{"compound": "intermetallic PdAuIn2", "space_group": "P4/mmm", "method": "PBEsol", "elastic Debye temperature θD [K]": 144.7}